Calculated properties

Q: What does r²SCAN give for a NbCuGe(112) slab (space group Pnma)?
A: The work function Φ is 4.7 eV.

Q: What does r²SCAN give for MgO2 (space group Pa-3)?
A: The static εr is 6.